Nb₂Co₂GaBi (No. 122) was studied in PBEsol, where its heat of formation equals -0.23 eV atom⁻¹.